{"formula": "GePb3Sn2", "sg": "No. 156", "xc": "DFT-PBEsol", "calculated density [g/cm^3]": 7.189, "mean NN distance [Å]": 2.794, "lattice parameter a [Å]": 4.655, "unit cell dimension c [Å]": 11.46, "mean Pb–neighbor distance (4 nearest neighbors) [Å]": 2.887}